[HSE06 on r2SCAN geometries] amorphous InGaZnO4, O atom (neighbours Ga at 2.03 Å (which has 4 O), Zn at 2.04 Å (4 O), In at 2.09 Å (6 O), Zn at 2.11 Å (4 O); 3.61 Å from the defect) at interstitial H (charge -1; as H on metal; nearest metals Zn at 1.7 Å, In at 2.1 Å, Zn at 2.9 Å, Ga at 3.0 Å and In at 3.2 Å) (remark: such values missed their lab check; a learned potential made the glass; usually not the lowest form at this charge; includes a lasting rearrangement of the glass): C_Q (e²qQ/h) of ¹⁷O = -2.46 MHz, asymmetry parameter η of the electric field gradient tensor = 0.49
[r2SCAN+rVV10 on rescaled r2SCAN geometries] ScAl (No. 221), fluorine interstitial defect, most stable site, F next to 2 Al and 4 Sc, F taken from HF with release of H2 (remark: not checked against measurements): solution energy without ZPE correction = -0.40 eV, solution energy with zero-point vibrational energy (ZPVE) evaluated at the r2SCAN level = -0.48 eV
[ωB97M-V//ωB97X-D3(BJ)] gaseous Al(EtCp), name: (ethylcyclopentadienyl)aluminium: Al 3s component of the MO emptied upon vertical ionization = 73 %, Al 3p component of the MO emptied upon vertical ionization = 16 %, C 2p component of the MO emptied upon vertical ionization = 8 %, root-mean-square radius of the orbital emptied on vertical ionisation = 1.8 angstrom
[ωB97M-V/SMD//B3LYP-D4] aqueous Si(GeH3)2(OH)-GeH3 + HF2⁻ reaction (Si–Ge cleavage, SiGe cluster model), 3 further explicit waters, etchant at 1 mol/L, associative path (remark: this method missed its lab check; ωB97M-V's barriers for Ge and SiGe are far above those from measured etch rates): effective activation Gibbs energy at 25 °C (maximum rise above the lowest preceding minimum, reactants included) = 66.0 kJ mol⁻¹, log10 of the Eyring rate constant per bond (s⁻¹) at 25 °C and 1 M etchant = 1.2, decimal logarithm of the second-order Eyring rate coefficient per bond in dm³ mol⁻¹ s⁻¹ at 25 °C and infinite dilution = 1.2
[LAK ΔSCF on r2SCAN geometries] amorphous Ga-Zn-O with Ga:Zn = 5:1, Ga atom (neighbours O at 1.85, 1.87 and 1.89 Å; H at 1.54 Å; nearest metal Ga at 3.02 Å; 1.54 Å from the defect) at interstitial H (charge -1; as H on metal; nearest metals Ga at 1.5 Å, Ga at 1.8 Å, Ga at 3.0 Å, Ga at 3.1 Å and Ga at 3.2 Å) (remark: not checked against measurements; a learned potential made the glass; usually not the lowest form at this charge; without the cell's charged background, about 0.2 eV higher per unit of positive charge): Ga 2p chemical shift in binding energy, referenced to the average of all Ga sites in the defect-free film = -0.21 eV
[DFT (r2SCAN)] CuAl2-type dimolybdenum boride, r2SCAN structure (remark: the lattice has imaginary phonons at 295 K in one or more functionals): product of bulk resistivity and electron mean free path for current along a, with constant mean free path = 8.41 ×10⁻¹⁶ Ω m², product of bulk resistivity and electron mean free path for current along c, with constant mean free path = 6.58 ×10⁻¹⁶ Ω m², ρλ (constant λ, from direction-averaged σ) = 7.70 ×10⁻¹⁶ Ω m²
[RPBE on r2SCAN geometries] (2×1)-reconstructed silicon (100) surface with one chlorine atom bonded to each dimer atom, one impact of a neutral 50 eV Ar atom, incident at 75° from the normal, on a line that passes 1.52 Å from Cl 1.9 Å above the top and 0.90 Å from Cl 1.9 Å above the top, slab at 0 K, at the moment of the greatest force on the projectile (remark: not checked against measurements; one trajectory, not a mean): potential energy relative to the slab at rest and the projectile at infinity = 6.19 eV
[DD-RSH-CAM] ordered Ga0.125Al0.875N (No. 8), boron on the gallium site, an ordered alloy (remark: a further charge may be stable): highest stable charge q = 2 e, lowest value of q among the stable charge states = 0.00 e
[optB88-vdW//r2SCAN+rVV10] amorphous TiO2 with 4.1×10¹⁴ OH/cm², reaction Ru(tmm)(CO)3 → Ru(tmm)(CO)2* + CO (Ru(tmm)(CO)3 = tricarbonyl(trimethylenemethane)ruthenium) at a full inhibitor layer of 3-hexyne (bound by hexyne + H* → C6H11*; 2.7 per nm²), less one molecule per cell,, 1.46 nm² cell (remark: not checked against measurements; one patch of a glass that a learned potential made): adsorbed-product state energy with respect to the isolated reactants = 0.44 eV
[hybrid DFT (HSE06)] IrPdB (No. 43), r2SCAN structure, axes c < a < b: product of bulk resistivity and electron mean free path for current along a, with constant mean free path = 15.0 ×10⁻¹⁶ Ω m², ρλ along the b axis at constant λ = 32.5 ×10⁻¹⁶ Ω m², product of bulk resistivity and electron mean free path for current along c, with constant mean free path = 14.8 ×10⁻¹⁶ Ω m², ρλ (constant λ, from direction-averaged σ) = 18.2 ×10⁻¹⁶ Ω m²
[rev-vdW-DF2] reaction Ti(C6H6)* → Ti* + C6H6* on Si-terminated C49-TiSi2(021) (axes a < c < b) (remark: this method puts whole depositions too far uphill): ΔE of reaction with adsorbates at infinite separation = 1.69 eV
[r2SCAN ΔSCF] amorphous In-Ga-Zn-O (In:Ga:Zn = 3:1:2), O atom (of a hydroxyl; neighbours Zn at 2.01 Å (which has 5 O), Zn at 2.04 Å (4 O), Zn at 2.08 Å (5 O); H at 1.007 Å; 1.01 Å from the defect) at interstitial H (charge +1; as a hydroxyl; nearest metals Zn at 2.3 Å, Zn at 2.3 Å, Zn at 2.5 Å, In at 2.6 Å and In at 2.7 Å) (remark: a learned potential made the glass; without the cell's charged background, about 0.2 eV higher per unit of positive charge): O 1s chemical shift in binding energy, referenced to the average of all O sites in the defect-free film = 0.76 eV
[PBE0-D3(BJ)] gas-phase reaction Hf(nPr)(OMe)3 → Hf(OMe)3 + nPr (remark: not checked against measurements): DH_298 (bond dissociation enthalpy) = 288.3 kJ mol⁻¹, ΔrS(298 K, 1 bar) = 216 J/(mol K)
[r2SCAN ΔSCF on r2SCAN+rVV10 geometries] fluorinated monoclinic HfO2(-111) with a surface F density of 18.3 × 10¹⁴ cm⁻², N atom (bonded to 2 C and Si, and to Hf of the surface; one of 2 alike) of intact adsorbed SiMe2(NMe2)2, coverage 0.76 per nm² (remark: not checked against measurements; the surface is metastable, as it has a lower form; a bond of the surface opens): N 1s CLS (ref.: N bonded to 2 C and 1 Si in BDMADMS gas) = 2.93 eV, initial-state N 1s CLS (ref.: N bonded to 2 C and Si in gas-phase BDMADMS) = 4.09 eV, final-state effect on the nitrogen 1s binding energy shift measured from N with 2 C and one Si as bonded neighbours in Me2Si(NMe2)2 vapour = -1.16 eV
[scalar-relativistic r2SCAN] isolated system of one neutral arsenic atom and one neutral selenium atom, lowest electronic state found, the interaction energy over the bare nuclei's repulsion (remark: not checked against measurements): V(r)/[Z₁Z₂e²/(4πε₀r)] at a separation of 0.25 Å = 0.176, V(r)/[Z₁Z₂e²/(4πε₀r)] at a separation of 0.3 Å = 0.136, V(r)/[Z₁Z₂e²/(4πε₀r)] at a separation of 0.35 Å = 0.106, V(r)/[Z₁Z₂e²/(4πε₀r)] at a separation of 0.4 Å = 0.0845, V(r)/[Z₁Z₂e²/(4πε₀r)] at a separation of 0.45 Å = 0.0680, V(r)/[Z₁Z₂e²/(4πε₀r)] at a separation of 0.5 Å = 0.0550
[a collision-limit estimate on r2SCAN-D4//PBE0-D3(BJ)] the gas-phase reaction BMe2(OEt) → BMe2 + OEt (remark: not checked against measurements): log₁₀ of the upper-bound high-pressure-limit rate coefficient in s⁻¹ at 200 °C = -38.4, log₁₀ of the upper-bound high-pressure-limit rate coefficient in s⁻¹ at 300 °C = -28.2, log₁₀ of the upper-bound high-pressure-limit rate coefficient in s⁻¹ at 400 °C = -21.0
[r2SCAN+rVV10] AlN (wurtzite), (0001) film at -2% biaxial strain, uniform polarization reversal through the layered hexagonal structure: VTS per cation = 18.04 Å^3, axial ratio c/a at the transition state = 1.481, calculated band-gap energy (at the transition state) = 4.4 eV
[rev-vdW-DF2//r2SCAN+rVV10] Cl-covered Ir(111) at a coverage of 15.7 Cl atoms/nm², starting from the clean surface, reaction Cl(g) → Cl(surface), 0.76 nm² cell (remark: r2SCAN+rVV10 missed its lab check; a rebuilt layer, which a real surface needn't reach): cumulative average reaction energy up to this coverage, starting from zero = -2.48 eV
[harmonic transition-state theory on rev-vdW-DF2] RuF5* + AlH3* → AlH3F* + RuF4* on RuAl(100) (Al termination) (remark: this method missed its lab check on barriers): lg(kf/s⁻¹) at 200 °C, site-normalised, unit coverages = 5.1, lg(kf/s⁻¹) at 300 °C, site-normalised, unit coverages = 6.6, lg(kf/s⁻¹) at 400 °C, site-normalised, unit coverages = 7.6, lg(k_rev/s⁻¹) at 300 °C, site-normalised, unit coverages = -13.5
[HISS] V_O + 2 F near the a-Al2O3/a-InGaZnO4 interface, 6.6 Å into the amorphous InGaZnO4 from interface 2 (remark: one site in one model; shallow levels aren't counted): equilibrium charge state over the entire bandgap of amorphous InGaZnO4 = 0.00 e
[r2SCAN+rVV10 on rescaled rev-vdW-DF2 geometries] Si-terminated CoSi2(111) with one Co atom 3.8 Å below the surface replaced by Ru (remark: the same calculation in rev-vdW-DF2 missed its lab check on pure metals; the thin clean slab is slightly more stable with its upper planes slid; a whole plane shifted sideways, so it may depend on the slab's size): reaction energy for substituting Ru for Co, consuming solid Ru and forming ferromagnetic solid Co = 0.64 eV
[HSE06 on r2SCAN+rVV10 geometries] wurtzite AlN with Zn on 16.7% of the cation sites and Hf on 16.7% of the cation sites, stress-free, one quasi-random Al32Zn8Hf8N48 cell, uniform polarization reversal through the layered hexagonal structure (remark: not checked against measurements): energy barrier to polarisation reversal, ΔEb = 160.0 meV per formula unit
[scalar-relativistic PBE0] an isolated pair of neutral Pd and W atoms, lowest electronic state found, relative to the separate atoms (remark: not checked against measurements): V(r = 0.4 Å) = 7661.5 eV, V(r = 0.45 Å) = 5299.9 eV, V(r = 0.5 Å) = 3738.5 eV, V(r = 0.6 Å) = 2008.1 eV, V(r = 0.7 Å) = 1145.9 eV, V(r = 0.8 Å) = 666.1 eV
[r2SCAN+rVV10] clean (0001) facet of Ru, (cyclopentadienyl)tris(dimethylamido)hafnium adsorbed on a full inhibitor layer of (dimethylamino)trimethylsilane (bound by SiMe3(NMe2) → SiC5H14N* + ½ H2; 1.9 per nm²), less one molecule per cell,, 1.57 nm² cell: shortest distance from the molecule's Hf to the surface's Ru = 2.97 angstrom, shortest distance from the molecule's N to the surface's Ru = 2.19 angstrom, elevation of the precursor's Hf above the highest non-hydrogen atom of the undisturbed layer = -1.9 angstrom, Bader charge of the adsorbate = 0.00 e